DFT results

Calculations on a Si atom (in H7HfIN3Si; bonded to 2 H, N and I) of the adsorbed product of the step Hf-N-H* + SiH2I2 → Hf-N-SiH2I* + HI (earlier: HfCl4 binds at N-H and loses Cl as HCl, then NH3 replaces the grafted group's Cl with NH2, releasing HCl (three times)) on NH2/NH-terminated β-Si3N4(0001) with 6.0 NH2 nm⁻² and 6.0 NH nm⁻² (coverage 0.67 per nm²) with PBEsol ΔSCF on r2SCAN+rVV10 geometries (remark: its lab check passed, but had no case like this; the product may have lower forms) yield a BE(Si 2p3/2) relative to E_vac of the surface prior to adsorption (single-line experimental calibration) of 104.91 eV and a Si 2p3/2 chemical shift referenced to the substrate's own Si 2p3/2 line of 0.36 eV.
With B2GP-PLYP-D3(BJ)//ωB97X-D3(BJ), we obtain for Al(NiPr2)⁺ formation from gas-phase AlH(NiPr2) (e⁻ + AlH(NiPr2) → Al(NiPr2)⁺ + H + 2e⁻) (remark: not checked against measurements) a minimum energy thermochemically required for the reaction at 0 K of 9.09 eV.
With ωB97M-V//ωB97X-D3(BJ), we obtain for the gas-phase dissociative ionization e⁻ + InMe2Ph → InMePh⁺ + CH3 + 2 e⁻ (remark: not checked against measurements) a minimum energy thermochemically required for the reaction at 0 K of 8.56 eV.
With ωB97M-V/C-PCM//B3LYP-D4, we obtain for Si–Si bond cleavage by water in the presence of aqueous F⁻ in the Si model cluster Si(OH)3-SiH3 (3 further explicit waters, etchant at 1 mol/L, associative path) (remark: this method missed its lab check) a Gibbs free energy of the reactant complex relative to the separated reactants at 25 °C of 1.7 kJ/mol, a Gibbs energy of activation Δ‡G for TS1 measured from the isolated reactants (formation of the Si-O bond, 25 °C) of 58.0 kJ/mol, a Gibbs free energy of the first intermediate (adduct) relative to the separated reactants at 25 °C of 56.7 kJ/mol, a G_rel(TS2) for Si-Si scission and H transfer (T = 25 °C, isolated reactants = 0) of 60.8 kJ/mol, a Gibbs free energy change at 25 °C from the separated reactants to the second intermediate, with the bond broken and a new group bonded to the central atom of 30.3 kJ/mol and a Gibbs energy ΔG of transition state 3 (involving 3 hydrogen transfers) at 25 °C referenced to the reactants at infinite separation of 37.7 kJ/mol.
With harmonic transition-state theory on optB88-vdW//rev-vdW-DF2, we obtain for CH3CCCCH3(ads) → CH3CCCCH2(ads) + H(ads) on the Mo(110) surface (remark: the same calculation in rev-vdW-DF2 missed its lab check on barriers) a log10(k1/s⁻¹), forward step, T = 200 °C of 7.0, a log10(k1/s⁻¹), forward step, T = 300 °C of 8.0, a log10(k1/s⁻¹), forward step, T = 400 °C of 8.8 and a log10 of the site-normalized backward rate constant in s⁻¹ at unit coverages, 300 °C of 6.4.
With r2SCAN-D4//ωB97X-D3(BJ), we obtain for the gas-phase dissociative electron attachment e⁻ + IrCp(CO)(NCMe) → IrCp(CO)⁻ + MeCN (NCMe: acetonitrile) (remark: not checked against measurements) a minimum energy thermochemically required for the reaction at 0 K of 0.08 eV.
Calculations on CH3C(a) → CH3(a) + C(a) on the ruthenium (10-15) surface with rev-vdW-DF2 (remark: this method missed its lab check) yield an activation barrier relative to the adsorbed reactant of 1.09 eV.
Calculations on arsenic incorporated on the oxygen sublattice (As_O) in periclase (MgO) with DD-RSH-CAM (remark: the host's gap may be too wide; this method missed its lab check) yield a charge-state transition level (3+/+) referenced to the VBM of 3.41 eV, a charge-state transition level (3+/+) under the CBM of 5.12 eV, a charge-state transition level (+/0) referenced to the VBM of 3.69 eV, a charge-state transition level (+/0) under the CBM of 4.84 eV, a charge-state transition level (0/−) referenced to the VBM of 4.60 eV and a charge-state transition level (0/−) under the CBM of 3.93 eV.
With r2SCAN + T-matrix and Boltzmann transport, we obtain for silver incorporated on the indium sublattice (Ag_In) in cubic In2O3 (C2-symmetric In site, neutral, 1e20 defects/cm³) (remark: this method missed its lab check; the change in the bonds probably reaches beyond the atoms calculated) a phonon thermal conductivity kph at 300 K for a Casimir length of 20 nm of 3.64 W m⁻¹ K⁻¹, a phonon thermal conductivity kph at 300 K for a Casimir length of 100 nm of 6.07 W m⁻¹ K⁻¹ and a phonon thermal conductivity kph at 300 K for a Casimir length of 1000 nm of 10.2 W m⁻¹ K⁻¹.
Calculations on the band of the wag of CH2 bonded to C and Si (one mode per cell) at the reacting site after the step O-H* + Si(nPr)Cl3 → O-Si(nPr)Cl2* + HCl on amorphous SiO2 with 4.1 OH per nm² (1.5 nm² cell) with r2SCAN+rVV10 (remark: such values missed their lab check in r2SCAN+rVV10; one small patch, and a learned potential made the glass; the product may have lower forms) yield a harmonic wavenumber of 1223 cm^-1.
With r2SCAN+rVV10//rev-vdW-DF2, we obtain for the (101) MoSi2 surface (I4/mmm) (outer planes as cut: Si/Mo/Si/Si at depths of 0.0/1.0/2.0/3.0 Å, axes: 3.2 × 3.2 × 7.9 Å) (remark: not checked against measurements) a surface energy of 2.60 J/m².
Calculations on Te on Sb's site at the intrinsic stacking fault on (111) in AlSb (F-43m) (charge +1) with r2SCAN (VASP) yield a tellurium Bader net charge at the nearest site to the fault plane of -1.4 e, a d_min(Te–Al) at the site closest to the fault plane of 2.772 Å, a distance of the Te atom from its nominal position when occupying the site nearest the fault plane of 0.00 Å, a Bader charge of Te far from the fault of -1.4 e, a minimum Te–Al distance far from the fault plane of 2.770 Å and an off-center displacement of Te far from the fault of 0.00 Å.